Calculated properties

monoclinic Bi3SbSe3Te3 [Cm] was studied in r²SCAN+D3(BJ), where its electron band mass equals 0.13 m_0.

Within HSE06@PBE, the (110) surface of zinc-blende tin carbide (9.0 Å film with H-terminated surfaces) is found to have a computed band gap of 2.5 eV.